According to r2SCAN, a neutral Se vacancy in MgZn3Se4 (P-43m) (Se-rich) has an E<sub>f</sub> (unrelaxed) of 4.60 eV and a change in total magnetic moment of 0.0 μB.

At the r2SCAN level, a neutral missing titanium atom in TiAuAl (P6<sub>3</sub>/mmc) (Ti-rich) shows an E<sub>f</sub> (unrelaxed) of 1.74 eV and a change in total magnetic moment of 1.3 μB.

At the r2SCAN level, a neutral missing gallium atom in lacunar spinel GaTa<sub>4</sub>Se<sub>8</sub> (Ga-rich) (remark: Another defect let the crystal relax to a form that is 6 meV per atom lower, so the crystal may be unstable, though in a metal so small a gain may come from the sampling of k-points) shows an E<sub>f</sub> (unrelaxed) of 1.12 eV and a change in total magnetic moment of 0.0 μB.

According to r2SCAN, a neutral missing oxygen atom in Cu<sub>4</sub>O(PO<sub>4</sub>)<sub>2</sub> (P-1) (site 2i at 0.2 0.78 0.8, O-rich) has an E<sub>f</sub> (unrelaxed) of 3.27 eV and a change in total magnetic moment of 0.0 μB.

According to r2SCAN, a neutral missing oxygen atom in Mg<sub>6</sub>SnO<sub>8</sub> (Fm-3m) (site 24e at 0.24 0 0, O-rich) has an E<sub>f</sub> (unrelaxed) of 6.13 eV and a change in total magnetic moment of 0.0 μB.

According to r2SCAN, a neutral missing oxygen atom in K2NiF4-type Ba<sub>2</sub>ZrO<sub>4</sub> (site 4e at 0 0 0.16, O-rich) has an E<sub>f</sub> (unrelaxed) of 6.76 eV and a change in total magnetic moment of 0.0 μB.

At the r2SCAN level, a neutral Pd vacancy in SrPd5Ga2 (Immm) (site 2d at 0.5 0 0.5, Pd-rich) shows an E<sub>f</sub> (unrelaxed) of 1.85 eV and a change in total magnetic moment of 0.0 μB.

At the r2SCAN level, a neutral missing cobalt atom in pentlandite-type Co<sub>8</sub>PdS<sub>8</sub> (Co-rich) shows an E<sub>f</sub> (unrelaxed) of 0.81 eV and a change in total magnetic moment of 0.3 μB.